According to PET-OMat-S+D3(BJ) (machine-learned potential), ZrSn3SSe7 (P3m1) has an elastic constant C44 of 9.78 GPa and a Poisson's ratio from the Hill-averaged bulk and shear moduli of 0.268. According to PET-MAD-S 1.6 (machine-learned potential), rhombohedral ordered Ge0.4Sn0.6 (No. 160) has an elastic constant C44 of 19.11 GPa, a Poisson's ratio from the Hill-averaged bulk and shear moduli of 0.306, an empirical Vickers hardness estimate of 3.184 GPa, a polycrystalline longitudinal sound velocity of 3.709 km s⁻¹, a transverse wave speed c_T in a polycrystalline solid of 1.962 km s⁻¹ and a θ_D from the mean sound velocity of 209.2 K. At the PET-OMAD-S (machine-learned potential) level, tetragonal ordered Ga0.8Al0.2P (No. 82) shows an elastic constant C44 of 57.77 GPa, a Poisson's ratio from the Hill-averaged bulk and shear moduli of 0.264, an empirical Vickers hardness estimate of 6.702 GPa, a polycrystalline longitudinal sound velocity of 6.045 km s⁻¹, a transverse wave speed c_T in a polycrystalline solid of 3.421 km s⁻¹ and a θ_D from the mean sound velocity of 416.1 K. According to rVV10, trigonal SnSb4Te7 (No. 164) has an elastic constant C44 of 30.12 GPa and a Poisson's ratio from the Hill-averaged bulk and shear moduli of 0.248. According to MACE-MPA-0 (machine-learned potential), tetragonal CaMnRhP2 (No. 119) has an elastic constant C44 of 58.25 GPa, a Poisson's ratio from the Hill-averaged bulk and shear moduli of 0.215, a polycrystalline longitudinal sound velocity of 5.517 km s⁻¹, a transverse wave speed c_T in a polycrystalline solid of 3.325 km s⁻¹ and a θ_D from the mean sound velocity of 437.8 K. At the PET-OMAD-S (machine-learned potential) level, tetragonal HfPtPdAg (No. 119) shows an elastic constant C44 of 100.4 GPa, a Poisson's ratio from the Hill-averaged bulk and shear moduli of 0.318, a polycrystalline longitudinal sound velocity of 4.341 km s⁻¹, a transverse wave speed c_T in a polycrystalline solid of 2.243 km s⁻¹ and a θ_D from the mean sound velocity of 295.6 K. According to MACE-MPA-0 (machine-learned potential), tetragonal ordered Sc0.5Al0.5YN2 (No. 82) has an elastic constant C44 of 54.70 GPa, a Poisson's ratio from the Hill-averaged bulk and shear moduli of 0.389, a polycrystalline longitudinal sound velocity of 6.178 km s⁻¹, a transverse wave speed c_T in a polycrystalline solid of 2.633 km s⁻¹ and a θ_D from the mean sound velocity of 356.8 K. At the PBEsol level, AgCaAsS4 (I-4) shows an elastic constant C44 of -4.71 GPa. At the HSE06 level, Rb4TlBr5 (I4) shows an elastic constant C44 of 4.14 GPa, a max. Γ phonon freq. (computed cell) of 87.08 cm⁻¹, a Poisson's ratio from the Hill-averaged bulk and shear moduli of 0.286, a polycrystalline longitudinal sound velocity of 2.418 km s⁻¹, a transverse wave speed c_T in a polycrystalline solid of 1.325 km s⁻¹ and a θ_D from the mean sound velocity of 126.9 K. At the PET-OMAD-S (machine-learned potential) level, trigonal SnGe4C (No. 156) shows an elastic constant C44 of 31.21 GPa, a Poisson's ratio from the Hill-averaged bulk and shear moduli of 0.308, an empirical Vickers hardness estimate of 4.554 GPa, a polycrystalline longitudinal sound velocity of 4.394 km s⁻¹, a transverse wave speed c_T in a polycrystalline solid of 2.313 km s⁻¹ and a θ_D from the mean sound velocity of 280.5 K. At the PBEsol level, cubic ZrPtZnIn (No. 216) shows an elastic constant C44 of 67.67 GPa, a ħω_p (directional average) of 4.888 eV, a ⟨ρλ⟩ (orientational average) of 13.62 10⁻¹⁶ Ω m², a Poisson's ratio from the Hill-averaged bulk and shear moduli of 0.381, a polycrystalline longitudinal sound velocity of 4.187 km s⁻¹ and a transverse wave speed c_T in a polycrystalline solid of 1.834 km s⁻¹. According to PET-MAD-S 1.6 (machine-learned potential), tetragonal Fr2K2OCl2 (No. 139) has an elastic constant C44 of 10.49 GPa and a Poisson's ratio from the Hill-averaged bulk and shear moduli of 0.201. At the PBEsol level, CuAl7 (P4/mmm) shows an elastic constant C44 of 42.17 GPa, a Poisson's ratio from the Hill-averaged bulk and shear moduli of 0.328, a polycrystalline longitudinal sound velocity of 6.400 km s⁻¹, a transverse wave speed c_T in a polycrystalline solid of 3.241 km s⁻¹ and a θ_D from the mean sound velocity of 434.5 K. According to PET-OMAD-S (machine-learned potential), rhombohedral Cd2Zn5S4Se3 (No. 160) has an elastic constant C44 of 21.56 GPa, a Poisson's ratio from the Hill-averaged bulk and shear moduli of 0.326, a polycrystalline longitudinal sound velocity of 4.450 km s⁻¹, a transverse wave speed c_T in a polycrystalline solid of 2.261 km s⁻¹ and a θ_D from the mean sound velocity of 269.1 K. At the PET-OMat-S (machine-learned potential) level, trigonal Y2S2Te (No. 164) shows an elastic constant C44 of 33.77 GPa, a Poisson's ratio from the Hill-averaged bulk and shear moduli of 0.336, a polycrystalline longitudinal sound velocity of 4.375 km s⁻¹, a transverse wave speed c_T in a polycrystalline solid of 2.176 km s⁻¹ and a θ_D from the mean sound velocity of 243.2 K. At the HSE06 level, cubic MgHfIrGa (No. 216) shows an elastic constant C44 of 83.05 GPa and a Poisson's ratio from the Hill-averaged bulk and shear moduli of 0.355. At the SevenNet-l3i5 (machine-learned potential) level, Zr2N2O (I4/mmm) shows an elastic constant C44 of 16.09 GPa, a Poisson's ratio from the Hill-averaged bulk and shear moduli of 0.396, a polycrystalline longitudinal sound velocity of 6.704 km s⁻¹, a transverse wave speed c_T in a polycrystalline solid of 2.786 km s⁻¹ and a θ_D from the mean sound velocity of 356.0 K. According to PET-OMat-S (machine-learned potential), tetragonal Zr3RuZn2 (No. 123) has an elastic constant C44 of 50.49 GPa, a Poisson's ratio from the Hill-averaged bulk and shear moduli of 0.346, a polycrystalline longitudinal sound velocity of 4.806 km s⁻¹, a transverse wave speed c_T in a polycrystalline solid of 2.332 km s⁻¹ and a θ_D from the mean sound velocity of 296.2 K. According to MACE-MPA-0 (machine-learned potential), TaPtCu (P-6m2) has an elastic constant C44 of 41.26 GPa, a Poisson's ratio from the Hill-averaged bulk and shear moduli of 0.358, a polycrystalline longitudinal sound velocity of 4.564 km s⁻¹, a transverse wave speed c_T in a polycrystalline solid of 2.148 km s⁻¹ and a θ_D from the mean sound velocity of 291.1 K. At the PET-OMat-S+D3(BJ) (machine-learned potential) level, trigonal LiGeP (No. 156) shows an elastic constant C44 of 11.59 GPa, a Poisson's ratio from the Hill-averaged bulk and shear moduli of 0.276, a polycrystalline longitudinal sound velocity of 4.692 km s⁻¹, a transverse wave speed c_T in a polycrystalline solid of 2.608 km s⁻¹ and a θ_D from the mean sound velocity of 331.2 K. According to PBEsol, rhombohedral ordered Hg0.25Zn0.75Se0.25Te0.75 (No. 160) has an elastic constant C44 of 18.52 GPa, a Poisson's ratio from the Hill-averaged bulk and shear moduli of 0.319, a polycrystalline longitudinal sound velocity of 3.475 km s⁻¹, a transverse wave speed c_T in a polycrystalline solid of 1.792 km s⁻¹ and a θ_D from the mean sound velocity of 196.7 K. According to SevenNet-l3i5 (machine-learned potential), rhombohedral YNiAuZn (No. 160) has an elastic constant C44 of 35.99 GPa, a Poisson's ratio from the Hill-averaged bulk and shear moduli of 0.356, a polycrystalline longitudinal sound velocity of 3.787 km s⁻¹, a transverse wave speed c_T in a polycrystalline solid of 1.792 km s⁻¹ and a θ_D from the mean sound velocity of 226.4 K. At the PBEsol level, tetragonal K2SeO4 (No. 139) shows an elastic constant C44 of 16.43 GPa, a Poisson's ratio from the Hill-averaged bulk and shear moduli of 0.233, a polycrystalline longitudinal sound velocity of 5.151 km s⁻¹, a transverse wave speed c_T in a polycrystalline solid of 3.038 km s⁻¹ and a θ_D from the mean sound velocity of 419.9 K. At the Stillinger-Weber (force field) level, trigonal Cd3Zn3SeTe5 (No. 156) shows an elastic constant C44 of 20.09 GPa, a Poisson's ratio from the Hill-averaged bulk and shear moduli of 0.310, a polycrystalline longitudinal sound velocity of 3.724 km s⁻¹, a transverse wave speed c_T in a polycrystalline solid of 1.954 km s⁻¹ and a θ_D from the mean sound velocity of 209.4 K.